Hf₄TiC₂N₃ [Immm, #71] by TM -> electronic density of states near the Fermi level (within about 0.2 eV) 0.317 states/eV per atom
AgInBi [Immm], (100) surface, 4.2 Å film by HSE03 -> electronic density of states near the Fermi level (within about 0.2 eV) 0.451 states/eV per atom